transition-state theory on optB88-vdW//r2SCAN+rVV10 predicts that the reaction O-H* + HfCl4 → O-HfCl3* + HCl at a full inhibitor layer of 1-hexyne (bound by BuCCH + OH* → C6H9* + H2O; 5.0 per nm²), less one molecule per cell, on amorphous HfO2 film surface with an areal OH density of 6.7/nm² (supercell area 1.19 nm², p_gas = 10 Pa) (remark: not checked against measurements; from a constrained structure, not a true saddle; one patch of a glass that a learned potential made; the separated products may be too high; the true top may be higher; with estimated vibrations) has a log10 of the net rate per site in s⁻¹ at 150 °C, ignoring competing reactions of 2.3, a log10 of the net rate per site in s⁻¹ at 250 °C, ignoring competing reactions of 1.6 and a log10 of the net rate per site in s⁻¹ at 350 °C, ignoring competing reactions of 1.2.
r2SCAN+rVV10 predicts that H2 adsorbed on a full inhibitor layer of pivalic acid (bound by tBuCOOH → C5H9O2* + ½ H2; 3.9 per nm²) on bare TiN(100) slab (supercell area of 1.78 nm²) (remark: the reference surface relaxed to a lower form) has a minimum interatomic distance between H of the adsorbed molecule and Ti of the substrate surface of 2.16 Å and a sum of the Bader net atomic charges over the adsorbed molecule of 0.00 e.